Calculated properties

[Pb(C10H12N2O8)]²⁻ anion in water, roughly trigonal prismatic, singlet, ligand bound by 2 amine N and 4 carboxyl O; ligand, in any protonation state: ethylenediaminetetraacetate / B3LYP-D4/C-PCM with 12 explicit outer waters / Pb–O(ligand carboxyl) bond distance (mean) 2.602 Å / Pb–N(ligand amine) distance (mean) 2.627 Å / nHB donated to outer-shell waters 0.00 / number of H-bonds accepted by the solute from the outer waters 11